Computed values

## clean m-HfO2(001), N atom (bonded to N) of intact adsorbed N2, coverage 0.95 per nm²
HSE06 ΔSCF on r2SCAN+rVV10 geometries results
remark: not checked against measurements; the surface is metastable, as it has a lower form; less sure, as electrons probably drifted into a level that the hole pulls down
ΔBE(N 1s) vs. N bonded to N in N2(g): -1.53 eV

## clean TiN(100) slab, surface N atom (bonded to 5 Ti, and to Co of the adsorbate; 0.1 Å below the adsorbate-free surface's top heavy atom) beside intact adsorbed CoCp(CO)2, coverage 0.86 per nm²
r2SCAN ΔSCF on r2SCAN+rVV10 geometries results
remark: its lab check passed, but had no case like this; partly dissociated, with a bond stretched by over 18%
nitrogen 1s core-electron binding energy shift (ΔCEBE) from the same level in the substrate: 0.05 eV
N 1s XPS shift due to initial-state effects, measured from the substrate's own peak: 0.10 eV
final-state component of the N 1s CLS (referenced to the substrate line): -0.05 eV